Simulation summary

With HSE06, we obtain for Sb(As) in IrAsTe in P2₁3 (1 in 8) (remark: doubtful: it includes the strain energy of another functional's geometry) a substitution energy E_sub of 0.38 eV. Calculations on Al₂AgCuO₄ in P2/m with PBEsol yield a ΔE_mix vs. R3̄m CuAlO₂ and R3̄m AgAlO₂ of 14.78 meV per atom. With r2SCAN, we obtain for Zn substituting for Mn (next to 4 Ge and 4 Mn) in inverse Heusler Mn2CoGe in F-43m (1 in 16) (remark: doubtful: the run may have ended in a false, metastable or unconverged electronic or spin state) an electronic density of states near the Fermi level (within about 0.4 eV) of 0.452 states/eV per atom, a spin polarization around the Fermi energy of -15.35 %, a net μ_spin per cell of 65.73 μ_B and a largest atomic spin magnetic moment of 3.752 μ_B. Calculations on neutral Nbᵢ in NbInO₄ in Pnc2 (24-atom cell) with PBEsol yield a theoretical maximum gap around the Fermi energy of 1.648 eV and a theoretical energy gap between occupied and unoccupied states of 0.000 eV. Calculations on the Zn₄Au₅Ge(101) surface in P4/mmm (9.4 Å film) with HSE06 yield a theoretical VBM–CBM gap of 0.00 eV. Calculations on a neutral Sc vacancy (14-fold site) in Sc4O in Pm-3m (35-atom cell, O-rich) with r2SCAN+D3(BJ)-ATM (remark: doubtful: it includes the strain energy of another functional's geometry) yield a ΔEf of 0.26 eV. Calculations on the WTa(110) surface in Fd3̄m (4.5 Å film) with r2SCAN yield a mean NN distance of 2.615 Å, a film thickness measured between the outermost atomic centers of 2.381 Å and a minimum atomic pair distance r_min of 2.571 Å. With PBEsol, we obtain for a slab cut parallel to the (112̄0) plane of V₂TiC₂ (about 7 Å thick (on the ordered crystal's own axes)) a unit-cell edge length a of 5.088 Å, a b lattice parameter of 7.132 Å, a mean NN distance of 1.958 Å and an out-of-plane distance between the outermost atoms of 5.883 Å. Calculations on Te(B) in CuAl2-type Cr₂B (1 in 8) with r2SCAN+SOC yield a substitution energy E_sub of 6.91 eV. Calculations on the ScLuLa₂O₆(112̄0) surface in P3m1 (7.4 Å film) with PBEsol yield a theoretical smallest direct gap of 2.989 eV. Calculations on neutral v(B) in Sc₃BC₃ in P4/mmm (28-atom cell) with HSE06 yield an electronic density of states near the Fermi level (within about 0.4 eV) of 0.218 states/eV per atom. With r2SCAN, we obtain for V substituting for W in Nb3WMo4 in P4/mmm (1 in 4) an electronic density of states near the Fermi level (within about 0.4 eV) of 0.586 states/eV per atom.